Computed values

When interstitially incorporated Sn in amorphous Ni60Nb40 (optimized from starting points in the largest free-volume pockets, avg. over sites) is calculated with r²SCAN (remark: a learned potential made the glass), the Bader effective charge of Sn at the easiest hop's saddle, positive for electron loss is -0.02 e, the VB(Sn) at the TS of the lowest-Ea hop is 18.1 Å^3, the on-site magnetic moment of tin at the saddle point of the lowest-activation-energy hop is 0 μB and the nearest-neighbour distance of Sn at the saddle point of the lowest-barrier hop is 2.43 Å.
When Ti on Hf's site next to Y on Hf's site in HfZrO4 in Pc (polar orthorhombic phase, Hf and Zr in alternate (001) planes, charge 0, spin 1/2, about C1 symmetry, nucleus: Ti with 7 O at 1.87 to 2.35 Å, part of the defect, 2.14 Å from the atom with the most spin) is calculated with r2SCAN on HSE06 geometries (remark: transition-metal guests' couplings missed their lab check; a lower, rearranged state exists; the orbital term is left out, and may be large; in a test radical the isotropic part was over 25% off the all-electron value), the ⁴⁷Ti anisotropic hyperfine coupling b (A∥ = a + 2b) is -0.18 MHz.
When the reaction O-WF5* + glycol → O-WF4(OCH2CH2OH)* + HF (co-reactant's ligand exchange; following O-H* + WF6 → O-WF5* + HF; the grafted W is bonded to one O of the surface) on α-cristobalite SiO2(101) with 4.9 single silanols per nm² (1.63 nm² cell) is calculated with HSE06-D3(BJ)//r2SCAN+rVV10, the energy of the slab's lowest unoccupied state relative to the vacuum level after reaction and removal of any gas-phase product is -3.85 eV.
We ran HSE06 on r2SCAN geometries on a Zn atom (bonded to 4 O; 3.20 Å from the defect) at an O vacancy holding two H (charge 0; as two H on metals; the missing O was bonded to 3 Ga; nearest metals Ga at 2.1 Å, Ga at 2.3 Å, Ga at 2.9 Å, Zn at 3.0 Å and Ga at 3.2 Å) in non-crystalline In–Ga–Zn oxide with [In]:[Ga]:[Zn] = 1:4:1 (remark: such values missed their lab check; a learned potential made the glass; includes a lasting rearrangement of the glass) and found that its C_Q(⁶⁷Zn) is -19.9 MHz.
When antipolar orthorhombic (Pbca) ZrO2 with Sr on 6.25% of the cation sites and W on 6.25% of the cation sites (stress-free, one quasi-random Zr28Sr2W2O64 cell) is calculated with PBEsol (remark: not checked against measurements), the energy difference from the polar Pca2_1 phase, E − E(Pca2_1) is -10.4 meV per formula unit.
When the product-side complex on the gas-phase ligand-exchange pathway from MoF6 + Ga(CH3)3 to Mo(CH3)F5 + Ga(CH3)2F (spin singlet) is calculated with ωB97X-D3(BJ), the relative entropy at 298 K and 1 bar (vs. separated reactants) is -173.8 J/(mol K), the length of the additional F-Ga bond between the two reactants is 1.99 Å, the Mayer bond order of the additional F–Ga bond between the two reactants is 0.35 and the net Hirshfeld charge on the first reactant moiety is -0.25 e.
When the gas-phase reaction [Zr(vinyl)4]2 → 2 Zr(vinyl)4 is calculated with r2SCAN-D4//PBE0-D3(BJ) (remark: not checked against measurements), the reaction enthalpy for dissociation at 298 K is 63.7 kJ mol⁻¹.
When O_i-H_i in monoclinic HfO2 (net spin moment: 1 μB for charge 0, 0 μB for charge -1) is calculated with DD-r2SCAN (remark: one charge is never the lowest (negative U); the host also self-traps holes; such values missed their lab check), the Eem for hole capture at q = -1 (vertical, if radiative) is 0.56 eV and the vertical photoionization energy for hole emission from charge state 0 is 3.88 eV.
When the CH3C + O → CH2C + OH reaction with all species adsorbed on Rh(100) is calculated with r2SCAN+rVV10//rev-vdW-DF2 (remark: the same calculation in rev-vdW-DF2 missed its lab check), the transition-state energy relative to the separately adsorbed reactants is 1.38 eV.
When an O vacancy with one H inside, in amorphous InYO (cation ratio In:Y = 5:1) is calculated with HSE06 (relaxed in HSE06) (remark: a learned potential made the glass; not checked against measurements; leaves out levels buried in the valence band; some of its traps are shallow in r2SCAN, and may ionise in a larger cell), the σ(occupied KS defect level) over sites, q = -1 is 0.27 eV.
We ran PBEsol (partly with r2SCAN force constants) + T-matrix and Boltzmann transport on Zr on Al's site in wurtzite AlN in P63mc (charge -1, 2 unpaired electrons, no free-carrier scattering, 1e20 defects/cm³) (remark: the same calculation in r2SCAN missed its lab check on dopants that give free carriers; the defect's scattering is probably a little low; leaves out scattering by the defect's spin or reorientation; from a small supercell, whose images affect the defect strongly) and found that its average phonon-defect scattering rate at 2 THz is 2.8 ns⁻¹, its average phonon-defect scattering rate at 3 THz is 37 ns⁻¹, its average phonon-defect scattering rate at 4 THz is 400 ns⁻¹, its average phonon-defect scattering rate at 6 THz is 210 ns⁻¹, its average phonon-defect scattering rate at 8 THz is 150 ns⁻¹ and its average phonon-defect scattering rate at 12 THz is 140 ns⁻¹.
We ran r2SCAN+rVV10//rev-vdW-DF2 on the reaction HCOOH* + Cl* → HCOO* + HCl* on Ir(111) precovered with 7.8 Cl per nm² (lateral cell area: 1.03 nm²) (remark: the same calculation in rev-vdW-DF2 missed its lab check on clean surfaces' barriers; the search may have missed a lower arrangement of the layer) and found that its transition-state energy relative to the separately adsorbed reactants is 0.52 eV and its reverse activation barrier from the separately adsorbed products is 0.47 eV.
When a Ga atom (bonded to 4 O; 2.35 Å from the defect) at two interstitial H from a split H2 (charge 0; as one H on metal and a hydroxyl; the metals nearest to either H are Zn at 1.6 Å, Zn at 1.9 Å, Ga at 2.3 Å, Zn at 2.5 Å and In at 2.7 Å) in non-crystalline In–Ga–Zn oxide with [In]:[Ga]:[Zn] = 3:1:2 is calculated with r²SCAN (remark: such values missed their lab check; a learned potential made the glass; includes a lasting rearrangement of the glass), the ⁷¹Ga quadrupolar coupling constant C_Q is -22.4 MHz and the EFG asymmetry parameter η is 0.35.
When the gas-phase dissociation SeH(NEt2) → Se(NEt2) + H is calculated with PBE0-D3(BJ)//ωB97X-D3(BJ) (remark: not checked against measurements), the BDE at 0 K is 2.60 eV.
We ran ωB97M-V/C-PCM//B3LYP-D4 with no outer waters and a literature proton hydration energy on the loss of H⁺ from [Ru(C2H4NO2)(H2O)4]⁺ to give [Ru(C2H4NO2)(OH)(H2O)3] in water (ligand, in any protonation state: glycinate) (remark: the same calculation in ωB97M-V/SMD missed its lab check) and found that its ionisation constant pKa at 25 °C is 11.4.
When Ag on Ge's site in cristobalite-like GeSe2 in I-42d is calculated with r2SCAN+rVV10 (remark: this charge state isn't settled), the d_min(Ag–Se), q = 0 is 2.48 Å, the silver displacement from the lattice site in the 0 charge state is 1.87 Å, the d_min(Ag–Se), q = -1 is 2.50 Å, the silver displacement from the lattice site in the -1 charge state is 1.73 Å, the d_min(Ag–Se), q = -2 is 2.56 Å and the silver displacement from the lattice site in the -2 charge state is 0.02 Å.
When Ni_i in alpha-Al2O3 (net spin moment: 2 μB for charge +2, 1 μB for charge +1) is calculated with HISS, the mass-weighted lattice relaxation ΔQ between the +2 and +1 charge states is 1.42 amu^½ Å and the maximum atomic displacement between charge states +2 and +1 is 0.16 Å.
We ran HSE06 on Sb_Y in cubic Y2O3 (Y site in a shell of 6 O, mean radius 2.28 Å, charge states -2 and -3 with net moments of 0 μB and 1 μB respectively) (remark: it has rearranged away from the named sites; one charge is never the lowest (negative U); one vibration describes it poorly; the host also self-traps holes; such values missed their lab check) and found that its PL FWHM (0 K, hole capture, initial charge -3) is 0.43 eV.
When Li_Zn-Al_Zn in zinc-blende ZnSe (charge 0, atom: Se with 1 Al at 2.37 Å, 2 Zn at 2.46 Å and 1 Li at 2.51 Å, 2.4 Å from the defect) is calculated with r2SCAN ΔSCF (remark: such values missed their lab check, which had only other elements), the ΔEB(Se 3d) relative to the perfect crystal is 0.06 eV, the initial-state component of the selenium 3d XPS chemical shift, referenced to the defect-free host is -0.10 eV and the final-state term of the Se 3d CLS (referenced to the defect-free bulk) is 0.16 eV.
When H2O(ads) → OH(ads) + H(ads) on Mo(110) at a C6H6 precoverage of 1.7 nm⁻² (lateral cell area: 1.75 nm²) is calculated with RPBE//rev-vdW-DF2 (remark: the clean surface's cell may differ in width), the TS energy shift, covered minus clean surface, gas-referenced is 0.23 eV.
When a Ni atom (in C5H7NiO2; bonded to 2 O, and to 2 Si of the surface) of the adsorbed product of the step Si-H* + Ni(acac)2 → Si-Ni(acac)* + Hacac on Si(100)-(2×1), with one H on each dimer atom (coverage 0.85 per nm²) is calculated with r2SCAN ΔSCF on r2SCAN+rVV10 geometries (remark: its lab check passed, but had no case like this; its calibration, in a metal, may not carry over; the product may have lower forms; less sure for a transition metal in a compound), the binding energy Eb of the nickel 2p3/2 level with respect to the vacuum level of the surface without adsorbates (calibrated to one measured line) is 857.22 eV.
When substitutional La on the Cu site in amorphous Cu50Zr50 (mean of the per-site values) is calculated with PBEsol on r2SCAN geometries (remark: not checked against measurements; a learned potential made the glass), the substitutional defect formation energy (bulk La and bulk Cu reservoirs) is 1.59 eV.
We ran r²SCAN on w-GaN:In with In at 16.7% of cation sites ((0001) thin film, -2% epitaxial strain, one Ga40In8N48 SQS supercell, lowest unconstrained path found for ferroelectric switching of 48 f.u.) (remark: not checked against measurements) and found that its energy barrier for polarization reversal is 121.5 meV per formula unit.
We ran HSE06 ΔSCF on r2SCAN+rVV10 geometries on a surface S atom (bonded to 2 H; donating 2 H bonds to S; 1.9 Å above the adsorbate-free surface's top heavy atom) beside reacted EtSH (bonded to the surface, from which H2S came loose) on zinc-blende ZnS(110), with one H2S for each top Zn, a third of them split into SH and H (coverage 0.82 per nm²) (remark: its lab check passed, but had no case like this; the surface is metastable, as it has a lower form; other products may be lower) and found that its binding energy Eb of the sulfur 2p3/2 level with respect to the vacuum level of the surface without adsorbates (calibrated to one measured line) is 168.18 eV and its S 2p3/2 CLS relative to the substrate component is 1.82 eV.